Computed values

| crystal | space group | method | result |
|---|---|---|---|
| NiSnO$_{3}$ (nickel(II) stannate) | R-3 | r2SCAN+U | theoretical E$_{g}$ (direct) 2.46 eV |
| Sc2CoGe2 | C2/m | DFT-r2SCAN | average vacancy-set energy 1.76 eV |
| La$_{3}$Ni$_{2}$B$_{2}$N$_{3}$ | I4/mmm | DFT-r2SCAN | shear modulus 72 GPa; Young's modulus E 187 GPa |
| BaSiTeO6 | P312 | DFT-r2SCAN | shear modulus 56 GPa; Young's modulus E 145 GPa |
| Zr6N5 | C2/m | DFT-r2SCAN | ΔH$_{f}$ -1.80 eV/atom |
| SrAu$_{2}$Se$_{2}$ | I4$_{1}$/amd | DFT-r2SCAN | K$_{0}$ 36 GPa |
| TiV$_{2}$O$_{4}$ | C2/m | r2SCAN+U | mean atomic volume 10.6 Å³/atom |
| GeS$_{2}$ (germanium disulphide) | P2$_{1}$/c | the study of doping limits (r2SCAN+rVV10, against HSE06's band edges) | n-type doping limit below the conduction band minimum -0.01 eV |